Computed values

With PBE, we obtain for AlO6Y3 [R3, No. 146] (uniaxially strained by -3.6% along [11-20]) (remark: doubtful) a directionally averaged hole effective mass (harmonic mean) of 2.197 m_0.
With LDA, we obtain for Cl2N2TiZr [Pmm2, No. 25] (remark: doubtful) a directionally averaged hole effective mass (harmonic mean) of 0.443 m_0.
Calculations on BaPbHf2O6 [Pmm2] with r2SCAN (remark: doubtful) yield a directionally averaged hole effective mass (harmonic mean) of 1.553 m_0.
Calculations on Al3InMg3O12Sc2 [Cm, No. 8] (+1.5% equibiaxial strain in (001)) with PBEsol (remark: doubtful) yield a directionally averaged hole effective mass (harmonic mean) of 2.273 m_0.
Calculations on brookite TiO2 [Pbca] (+1% biaxial strain in the (001) plane) with LAK yield a directionally averaged hole effective mass (harmonic mean) of 1.540 m_0. In the lab, unstrained TiO2 (anatase, I41/amd) shows a hole mass of 0.8 m_e (298 K).
With LDA+U, we obtain for Ba2ZrTiO6 [Amm2] (remark: doubtful) a directionally averaged hole effective mass (harmonic mean) of 1.329 m_0.
Calculations on InN2Sc [P4/mmm, No. 123] with WC (remark: doubtful) yield a directionally averaged hole effective mass (harmonic mean) of 0.521 m_0.
Calculations on NaGaH4 [P42/nmc] with PBEsol yield a directionally averaged hole effective mass (harmonic mean) of 0.762 m_0.